Computed values

Q: What does HSE12s give for a neutral Ti-site vacancy (site 3 of 3) in Ti$_{6}$RuAlC$_{4}$ [P$\bar{6}$m2] (48-atom host supercell)?
A: The density of states within about 0.4 eV of the Fermi level is 0.315 states/eV per atom.

Q: What does r2SCAN+D3(BJ) give for a freestanding sheet of HfSeTe [P$\bar{3}$m1] (2 ML)?
A: The cleavage energy is 0.3 J/m².

Task: estimate the DFT-r2SCAN result for a (10$\bar{1}$0)-oriented surface of Y$_{6}$GaAs$_{2}$ [P$\bar{6}$2m] (20.3 Å thick).
Answer: mean distance to the nearest neighbour 2.975 Å, distance between the film's outermost nuclei 18.67 Å and shortest distance between two atoms 2.845 Å

Q: What does DFT-PBEsol give for the (11-20) surface of Zr2NiAsP [P63/mmc] (3.8 Å film)?
A: The surface energy is 1.8 J/m².

Q: What does DFT-r2SCAN give for the (110) surface of Zr5RuCo4 [P4/mmm] (9.0 Å film)?
A: The work function is 4.0 eV.

Q: What does DFT-r2SCAN give for a neutral Te-site vacancy (next to 3 Ga and 3 Ge) in InGeGaTe$_{3}$ [P3m1] (relative to the pure elements, supercell of 24 atoms)?
A: The formation energy is 1.6 eV.

Q: What does DFT-r2SCAN give for Pd substituting for Ir in LaCuIrGe$_{2}$ [I$\bar{4}$m2] (1-in-5 replacement)?
A: The density of states within about 0.4 eV of the Fermi level is 0.568 states/eV per atom.

Task: estimate the DFT-r2SCAN result for Se substituting for Te in MgPd$_{7}$As$_{2}$Te$_{2}$ [I4/mmm] (1-in-4 replacement).
Answer: substitution energy 0.2 eV

Q: What does DFT-PBEsol give for Ti$_{4}$Ru$_{5}$Ge [P4/mmm]?
A: The lowest optical phonon at the zone centre (negative if imaginary) is 65.40 cm⁻¹.

Q: What does MACE-MPA-0 (machine-learned potential) give for LaPt$_{3}$Al$_{2}$ [Cmcm]?
A: The volume is 19 Å³ per atom.

Q: What does DFT-HSE06 give for CdZn4O5 [I-4]?
A: The reflectance at 589 nm is 17.56 %, the refractive index at 589 nm is 2.370, the extinction coefficient at 589 nm is 0.378, the refractive index at 193 nm is 1.863 and the extinction coefficient at 193 nm is 0.407.

Q: What does DFT-PBEsol give for VWIr2 [P4/mmm]?
A: The density of states within about 0.4 eV of the Fermi level is 0.798 states/eV per atom.